Simulation summary

r2SCAN+rVV10 predicts that the band of the antisymmetric C-H stretch of CH3 bonded to C (one mode per cell) at the reacting site after the step Hf-O-H* + ZnEt2 → Hf-O-ZnEt* + C2H6 (earlier: HfCl4 binds at O-H and loses Cl as HCl, then H2O replaces the grafted group's Cl with OH, releasing HCl (three times)) on α-cristobalite SiO₂(101) with a single-silanol density of 4.9 nm⁻² (cell area 1.6 nm²) (remark: not checked against measurements; the product may have lower forms) has a per-cell infrared absorption intensity for light polarized normal to the surface of 11 km/mol. RPBE//rev-vdW-DF2 gives the elementary step cyclo[CCHCHCHCH]* → cyclo[CCCHCHCH]* + H* on the Ir(100) surface (remark: not checked against measurements) a reaction energy at infinite separation of the adsorbed species of -0.08 eV. RPBE ΔSCF on r2SCAN+rVV10 geometries gives a C atom (bonded to 2 H and 2 C) of intact adsorbed (3-aminopropyl)triethoxysilane on Ru(0001), with a full layer of H in fcc hollows (coverage 0.63 per nm²) (remark: not checked against measurements; at best metastable, as a reacted form is lower; the hole is probably overscreened in this small cell) a core-level C 1s binding-energy shift (relative to C bonded to 2 H and 2 C in gaseous APTES, after adding the adsorbate-free surface's work function) of 0.04 eV. r2SCAN with HSE06 band edges predicts that Ru at the Ti position in rhombohedral BTO (remark: less sure for a partly filled d or f shell; the host's gap is unsure) has a (+/0) thermodynamic transition level above the valence band edge of 2.20 eV and a (+/0) thermodynamic transition level below the conduction band edge of 1.76 eV.